First-principles data

Crystal  Symmetry  System  Functional  Remark  ΔE$_{sub}$ [eV]
TiNb$_6$Ga  Amm2  W atom occupying a Ti lattice site, 1 of 4 replaced  hybrid DFT (HSE06)  -  0.39
CaCu$_4$P$_2$  R$\bar{3}$m  O atom occupying a P lattice site, 1 of 8 replaced  MACE-MPA-0 (machine-learned potential)  -  -1.19
Zn$_3$Mo$_2$O$_9$  P2$_1$/m  Hf atom occupying a Mo lattice site (site 2 of 2), 1 of 4 replaced  DFT (PBEsol)  doubtful: the cell isn't fully relaxed  1.32
Pd3Bi2MnO8  P-1  Cd substituting for Bi, 1 in 4  TM  doubtful: it includes the strain energy of another functional's geometry  0.45
triclinic La$_2$W$_2$O$_9$  -  P atom occupying an O lattice site (site 7 of 9), 1 of 18 replaced  DFT (PBEsol)  -  6.25
Mg$_4$PdAg$_2$  R$\bar{3}$m  Hg atom occupying an Ag lattice site, 1 of 8 replaced  rev-vdW-DF2  doubtful: it includes the strain energy of another functional's geometry  -0.17
BaSrHgSn  F$\bar{4}$3m  Bi atom occupying a Sn lattice site, 1 of 8 replaced  DFT (r2SCAN)  -  -0.48
AgCuAsO$_4$  I$\bar{4}$  Cd atom occupying an Ag lattice site, 1 of 4 replaced  AM05  doubtful: it includes the strain energy of another functional's geometry  -1.91